DFT results

Within r2SCAN, half-Heusler TiRhSn is found to have a formation energy per atom of -0.63 eV/atom.

Be2Al5Si2As9 (space group C2221) was studied in HSE06, where its formation energy per atom equals -0.45 eV/atom.